Simulation summary

HSE06 predicts that Sb incorporated on the As sublattice (Sb_{As}) in monoclinic As₂Se₃ (on the 4e site with 3 Se neighbours at a mean 2.43 Å) has a shortest Sb–Se separation, defect charge 0 of 2.56 angstrom and a Δr(Sb) from the lattice site, q = 0 of 0.15 angstrom.